Calculated properties

tetragonal Bi2 Sb1 Sr4 (I-42d), neutral V<sub>Sb</sub> center, 28-atom supercell, referenced to the pure elements / r²SCAN+SOC (remark: doubtful: it includes the strain energy of another functional's geometry) / defect formation enthalpy ΔH<sub>f</sub>: 1.51 eV
tetragonal As1 In7 Sb6 (I-4m2), neutral V<sub>In</sub> center (site 2 of 4), 28-atom supercell, referenced to the pure elements / r2SCAN / defect formation enthalpy ΔH<sub>f</sub>: 2.97 eV
orthorhombic Br3 Cu1 K2 (Pnma), neutral K<sub>i</sub> center, 48-atom supercell, referenced to the pure elements / r2SCAN (remark: doubtful) / defect formation enthalpy ΔH<sub>f</sub>: 1.22 eV
rhombohedral ordered Cd<sub>0.75</sub>Zn<sub>0.25</sub>S<sub>0.25</sub>Te<sub>0.75</sub> (R3m), neutral Te<sub>i</sub> center, 32-atom supercell, referenced to the pure elements / LDA (remark: doubtful: it includes the strain energy of another functional's geometry) / defect formation enthalpy ΔH<sub>f</sub>: 1.19 eV
tetragonal Ag1 Au3 Ba2 Ga4 (P-4m2), neutral V<sub>Ba</sub> center, 30-atom supercell, referenced to the pure elements / HSE06 (remark: doubtful: it includes the strain energy of another functional's geometry) / defect formation enthalpy ΔH<sub>f</sub>: 3.15 eV
YScRhNi (F-43m), neutral Rh-on-Y antisite, 32-atom cell, from the pure elements / BEEF-vdW (remark: doubtful: it includes the strain energy of another functional's geometry) / defect formation enthalpy ΔH<sub>f</sub>: 0.93 eV
Cd6S5Se (R3), neutral S interstitial, 24-atom cell, from the pure elements / HSE06 / defect formation enthalpy ΔH<sub>f</sub>: 1.43 eV
tetragonal ordered PbSe<sub>0.375</sub>Te<sub>0.625</sub> (P-4m2), neutral V<sub>Se</sub> center (site 1 of 2), 32-atom supercell, referenced to the pure elements / PBEsol / defect formation enthalpy ΔH<sub>f</sub>: 2.29 eV
triclinic C1 N2 Tl2 (P-1), neutral V<sub>Tl</sub> center (site 2 of 3), 30-atom supercell, referenced to the pure elements / LDA (remark: doubtful: it includes the strain energy of another functional's geometry) / defect formation enthalpy ΔH<sub>f</sub>: 1.63 eV
Fe6BSi2 (P31m), neutral Si-on-Fe antisite (14-fold site), 27-atom cell, from the pure elements / PBEsol / defect formation enthalpy ΔH<sub>f</sub>: 0.40 eV
rhombohedral ordered HfAs<sub>0.5</sub>P<sub>0.5</sub> (R3m), neutral C<sub>i</sub> center, 52-atom supercell, referenced to the pure elements / TM (remark: doubtful: it includes the strain energy of another functional's geometry) / defect formation enthalpy ΔH<sub>f</sub>: 2.62 eV
rhombohedral Ca3 S8 Sc3 Zn1 (R-3m), neutral S<sub>i</sub> center, 60-atom supercell, referenced to the pure elements / PBEsol / defect formation enthalpy ΔH<sub>f</sub>: 1.04 eV